DFT results

| formula | space group | theory | result |
|---|---|---|---|
| K2CoBr4 | P21/m | r2SCAN+U+rVV10 | electron DOS effective mass 14 m₀; electron effective density of states (Nc) at 300 K 1.3e+21 cm^-3; splitting between the lowest CB and the next like-spin CB 0.00 eV; hole effective mass m$_p$* 7.2 m₀; effective hole mass for density of states calculations 5.9 m₀; VB effective density of states at 300 K 3.6e+20 cm^-3 |
| Mo$_2$Hg$_2$TeO$_9$ | #14 | r2SCAN meta-GGA | electron DOS effective mass 12 m₀; electron effective density of states (Nc) at 300 K 1.1e+21 cm^-3; splitting between the lowest and second-lowest conduction bands 0.00 eV; hole effective mass m$_p$* 1.5 m₀; effective hole mass for density of states calculations 1.6 m₀; VB effective density of states at 300 K 4.9e+19 cm^-3 |
| TiCu$_3$O$_4$ | #10 | r2SCAN+U | electron DOS effective mass 3.0 m₀; electron effective density of states (Nc) at 300 K 1.3e+20 cm^-3; splitting between the lowest CB and the next like-spin CB 0.10 eV; hole effective mass m$_p$* 4.5 m₀; effective hole mass for density of states calculations 7.3 m₀; VB effective density of states at 300 K 5e+20 cm^-3 |
| SrPuCl6 | R-3 | r2SCAN+rVV10 | electron DOS effective mass 10 m₀; electron effective density of states (Nc) at 300 K 8.2e+20 cm^-3; splitting between the lowest CB and the next like-spin CB 0.32 eV; energy separation to the opposite-spin conduction band minimum 1.04 eV; hole effective mass m$_p$* 5.6 m₀; effective hole mass for density of states calculations 3.6 m₀ |